formula & case & theory & remark & m_Hirshfeld(Sr) [Bohr magnetons] & total magnetic moment [Bohr magnetons] \\
\hline
one Sr atom on free-standing monolayer 1H-MoS₂ with O substituting both S atoms of one column & at the relaxed adatom position & r²SCAN+rVV10 & the spin state depends on the k-mesh & 0.00 & 2 \\